Crystal & Symmetry & Case & Functional & Result \\
\hline
1T-SiTe$_{2}$ & - & manganese substitutional on silicon (Mn$_\text{Si}$), sublattice concentration 1/9 & r2SCAN+rVV10 & cell parameter a 3.779 angstrom; unit-cell edge length c 6.771 angstrom; mean dopant-site bond length (CN = 6) 2.685 angstrom; lattice volume change on a per-atom basis -0.007 % \\
CoTcCl$_{6}$ & P-31m & neutral native technetium interstitial (Tc$_\text{i}$), periodic cell with 24 atoms & r2SCAN+rVV10 & maximum atom-resolved spin moment 2.507 Bohr magnetons \\